Calculated properties

Crystal  Symmetry  Case  Theory  Remark  Result
Ta4Ga2N  Pbam  -  PBEsol  -  density of states within about 0.4 eV of the Fermi energy 0.396 states/eV per atom
NbRu2Al  Fm-3m  Cu substituting for Al, 1 in 8  r²SCAN  -  density of states within about 0.4 eV of the Fermi energy 0.375 states/eV per atom
Ti2Rh  I4/mmm  Sb substituting for Ti (SbTi), doped with 25% antimony  PBEsol+SOC  -  density of states within about 0.4 eV of the Fermi energy 0.801 states/eV per atom
Mg2HfCu9  R-3m  Co substituting for Cu (site 1 of 3), 1 in 36  PBEsol  -  density of states within about 0.4 eV of the Fermi energy 0.528 states/eV per atom; degree of spin polarisation around EF -1.95 %
CaPd2Zn2  I4/mmm  -  r²SCAN  -  density of states within about 0.4 eV of the Fermi energy 0.316 states/eV per atom
Cu7Ge  Fm-3m  Bi substituting for Ge (BiGe), substituted fraction x = 1/4  r²SCAN  doubtful  density of states within about 0.4 eV of the Fermi energy 0.305 states/eV per atom
Pd4Al  P2_13  -  r²SCAN  -  density of states within about 0.4 eV of the Fermi energy 0.612 states/eV per atom
PdAu3  Pmm2  -  BEEF-vdW  -  density of states within about 0.4 eV of the Fermi energy 0.359 states/eV per atom
Ba2ScZrO6  Fm-3m  -  HSE06  -  density of states within about 0.4 eV of the Fermi energy 0.530 states/eV per atom
Sr3Zn3Ga  P-1  -  MS0  -  density of states within about 0.4 eV of the Fermi energy 0.646 states/eV per atom
Sn3Ge4C  P3m1  neutral C vacancy defect (VC), calculated in a cell of 32 atoms  HSE06  -  density of states within about 0.4 eV of the Fermi energy 0.180 states/eV per atom
Sc2Zr3Zn2  R3m  -  LDA  -  density of states within about 0.4 eV of the Fermi energy 0.792 states/eV per atom